r2SCAN run on Mg30CdZnO32 [P4/mmm] finished: crystallographic density Dx = 3.90 g/cm3, formation energy with respect to competing phases = 17 meV/atom, cohesion energy = 5.12 eV per atom